First-principles data

InP in P6_3mc, WZ, [0001] tension, other σij = 0 by r²SCAN → d(In–P) of the most stretched bond at tensile strain ε = 0% 2.564 Å, d(In–P) of the most stretched bond at tensile strain ε = 1% 2.576 Å, d(In–P) of the most stretched bond at tensile strain ε = 2.5% 2.597 Å, d(In–P) of the most stretched bond at tensile strain ε = 5% 2.636 Å, d(In–P) of the most stretched bond at tensile strain ε = 7.5% 2.684 Å, d(In–P) of the most stretched bond at tensile strain ε = 10% 2.740 Å